Computed values

Crystal & Symmetry & Functional & Cell volume per atom [Å³ per atom] \\
\hline
trigonal HgMn$_5$Te$_6$ & No. 156 & MACE-MPA-0 (machine-learned potential) & 34.0 \\
tetragonal Sn$_2$CO$_2$ & No. 119 & MACE-MPA-0+D3(BJ) (machine-learned potential) & 14.8 \\